Simulation summary

Sc2Co3Ga (P63/mmc), temperature: 1600; PET-OMat, by classical dynamics; mean CLTE, 300 K to 1600 K (MD, universal potential): 15.6 ppm/K